First-principles data

## AlCa₂SbO₆ (space group C2/m, no. 12)
PBEsol results
remark: doubtful
directionally averaged hole effective mass (harmonic mean): 1.600 mₑ

## AlPtTa (space group F4̄3m, no. 216)
PBEsol results
directionally averaged hole effective mass (harmonic mean): 0.202 mₑ
arithmetic mean of the Voigt and Reuss shear moduli: 84.26 GPa
VRH Young's modulus: 220.2 GPa
second-order elastic constant C11: 275.7 GPa
second-order elastic constant C12: 147.3 GPa

## RhAgK₂H₆ (space group P3̄m1, no. 164)
HISS results
remark: doubtful
directionally averaged hole effective mass (harmonic mean): 1.018 mₑ

## SrScAgTe3 (space group Cmcm)
r²SCAN+D3(BJ) results
directionally averaged hole effective mass (harmonic mean): 0.310 mₑ

## Mg₃BN₃ (space group P6₃/m, no. 176)
r²SCAN+D3(BJ) results
directionally averaged hole effective mass (harmonic mean): 1.890 mₑ

## Sb₃AsN₄O₄ (space group P1, no. 1)
HSE06 results
directionally averaged hole effective mass (harmonic mean): 2.503 mₑ
ΔE_mix vs. Cc SbNO and Cc AsNO: 0.192 meV/atom

## AuLiSrGeS₂Se₂ (space group P1, no. 1)
PBEsol results
directionally averaged hole effective mass (harmonic mean): 0.434 mₑ
arithmetic mean of the Voigt and Reuss shear moduli: 14.66 GPa
VRH Young's modulus: 38.71 GPa
maximum zone-centre phonon frequency ω_max of the modelled cell: 419.1 cm-1
polycrystalline Poisson's ratio ν (Hill average): 0.320
isotropic aggregate VP: 3.234 km/s

## LuFrS₂ (space group P6₃/mmc, no. 194)
r²SCAN results
directionally averaged hole effective mass (harmonic mean): 0.685 mₑ

## Zr₄S₂TeSe₅ (space group P1, no. 1)
HSE06+D3(BJ) results
directionally averaged hole effective mass (harmonic mean): 0.247 mₑ

## PdBaO₃ (space group P6₃mc, no. 186)
r²SCAN results
remark: doubtful
directionally averaged hole effective mass (harmonic mean): 3.207 mₑ

## wurtz-stannite GaCd₂AgSe₄ (space group Pmn2₁, no. 31)
r²SCAN+D4 results
directionally averaged hole effective mass (harmonic mean): 0.293 mₑ

## HgMg3TeSe3 (space group Amm2)
r²SCAN results
directionally averaged hole effective mass (harmonic mean): 0.318 mₑ
maximum zone-centre phonon frequency ω_max of the modelled cell: 303.4 cm-1
ΔE_mix vs. Amm2 HgMg₃Te₄ and Amm2 HgMg₃Se₄: 0.634 meV/atom